First-principles data

Calculations on NbGaO2 (P21, monoclinic) with r2SCAN yield a density of 5.60 g/cm3, a decomposition energy (negative if stable) of 85 meV/atom, an E_coh per atom of 5.75 eV per atom and a total DOS at the Fermi energy of 0.14 per eV per atom.

With r2SCAN+rVV10, we obtain for Sc2Te2Se (Immm, orthorhombic) a density of 5.11 g/cm3, a decomposition energy (negative if stable) of 49 meV/atom, an E_coh per atom of 4.80 eV per atom and a total DOS at the Fermi energy of 0.02 per eV per atom.

Calculations on Ta9B19N25 (P3, trigonal) with r2SCAN yield a density of 8.72 g/cm3, an E_coh per atom of 6.90 eV per atom and a total DOS at the Fermi energy of 0.159 per eV per atom.

Calculations on Ga5RuO4 (P4/mmm) with r2SCAN yield a density of 6.57 g/cm3, a decomposition energy (negative if stable) of 398 meV/atom and an E_coh per atom of 4.32 eV per atom.

Calculations on Ag13Au3Te6S2 (R32) (no spin) with r2SCAN+rVV10 yield a density of 8.81 g/cm3 and an E_coh per atom of 3.15 eV per atom.

With r2SCAN, we obtain for Ba2C (P21/c, monoclinic) a density of 4.41 g/cm3, an E_coh per atom of 3.33 eV per atom and a total DOS at the Fermi energy of 0.222 per eV per atom.

With r2SCAN, we obtain for AlIr4Fe2Mg (P4/mmm, tetragonal) a density of 14.08 g/cm3, an E_coh per atom of 5.88 eV per atom and a total DOS at the Fermi energy of 0.153 per eV per atom.

With r2SCAN, we obtain for VRuYO6 (C2, monoclinic) a density of 5.25 g/cm3, a decomposition energy (negative if stable) of 156 meV/atom and an E_coh per atom of 6.01 eV per atom.

Calculations on ZnCoVTi2Si (P21/m, monoclinic) with r2SCAN yield a density of 6.01 g/cm3, a decomposition energy (negative if stable) of 181 meV/atom, an E_coh per atom of 4.50 eV per atom and a total DOS at the Fermi energy of 0.68 per eV per atom.

With r2SCAN, we obtain for Mn2Mo2NbC (P41212, tetragonal) a density of 8.14 g/cm3, a decomposition energy (negative if stable) of 126 meV/atom, an E_coh per atom of 5.39 eV per atom and a total DOS at the Fermi energy of 0.49 per eV per atom.

With r2SCAN+rVV10, we obtain for ZrNi2S4 (P2/m, monoclinic) a density of 4.63 g/cm3, a decomposition energy (negative if stable) of 62 meV/atom and an E_coh per atom of 5.01 eV per atom.

With r2SCAN+U, we obtain for RuZrCoO6 (P-31c, trigonal) a density of 5.97 g/cm3 and a decomposition energy (negative if stable) of 57 meV/atom.

With r2SCAN+rVV10, we obtain for Bi4Al3Ta3 (Cm, monoclinic) a density of 10.07 g/cm3, a decomposition energy (negative if stable) of 89 meV/atom and a total DOS at the Fermi energy of 0.49 per eV per atom.

Calculations on FeRhO2(SO4) (P-1) with r2SCAN+U+rVV10 yield a density of 4.80 g/cm3 and a decomposition energy (negative if stable) of 124 meV/atom.

With r2SCAN+U, we obtain for AlNiCu4Li2Cs4F24 (P2/m, monoclinic) a density of 4.35 g/cm3.

With r2SCAN, we obtain for anatase-type zirconium(IV) oxide (no spin) a density of 4.75 g/cm3 and an E_coh per atom of 7.48 eV per atom. In experiments on ZrO2 (baddeleyite, P21/c), the density is 5.826 g/cm³. In experiments on ZrO2 (monoclinic, P21/c), the cohesive energy is 7.562 eV per atom (0 K).

Calculations on TcCa6O8 (Fm-3m, cubic) with r2SCAN yield a density of 3.67 g/cm3, a decomposition energy (negative if stable) of 4 meV/atom and an E_coh per atom of 5.72 eV per atom.

With r2SCAN, we obtain for ZnPd2Mn3 (C2/m, monoclinic) a density of 8.24 g/cm3, a decomposition energy (negative if stable) of 50 meV/atom, an E_coh per atom of 3.58 eV per atom and a total DOS at the Fermi energy of 0.40 per eV per atom.

With r2SCAN, we obtain for Ir2SiO6 (P21, monoclinic) a density of 8.54 g/cm3, a decomposition energy (negative if stable) of 82 meV/atom, an E_coh per atom of 5.55 eV per atom and a total DOS at the Fermi energy of 0.28 per eV per atom.

Calculations on Sc2Zn3N4 (R-3m, rhombohedral) with r2SCAN yield a density of 5.54 g/cm3, a decomposition energy (negative if stable) of 0 meV/atom and an E_coh per atom of 4.50 eV per atom.

With r2SCAN, we obtain for Ca3LaMnBi5 (C2/m) a density of 7.05 g/cm3, a decomposition energy (negative if stable) of 181 meV/atom, an E_coh per atom of 3.15 eV per atom and a total DOS at the Fermi energy of 0.19 per eV per atom.

Calculations on CrRh4 (R-3m) with r2SCAN yield a density of 11.29 g/cm3, a decomposition energy (negative if stable) of 85 meV/atom, an E_coh per atom of 5.09 eV per atom and a total DOS at the Fermi energy of 1.04 per eV per atom.

Calculations on CuMoCa2 (P2/m, monoclinic) with r2SCAN yield a density of 3.64 g/cm3, a decomposition energy (negative if stable) of 99 meV/atom, an E_coh per atom of 3.39 eV per atom and a total DOS at the Fermi energy of 0.67 per eV per atom.

With r2SCAN+U, we obtain for Tc2InCuO6 (R3, rhombohedral) a density of 6.96 g/cm3 and a decomposition energy (negative if stable) of 122 meV/atom.